Compound & Space group & Case & Functional & Theoretical energy band gap [eV] \\
\hline
ordered BeBr1.5Cl0.5 & Cm & - & PBEsol+D3 & 5.3 \\
Sb4SeSTe4 & Pm & sheet, 2 layers & hybrid DFT (HSE06) & 0.7 \\